First-principles data

Formula & Symmetry & Case & Functional & E$_{surf}$ [J m⁻²] \\
\hline
Ag$_{3}$Ti$_{2}$(100) surface & P4/nmm & film 6.7 angstroms in thickness & SevenNet-0 (machine-learned potential) & 1.23 \\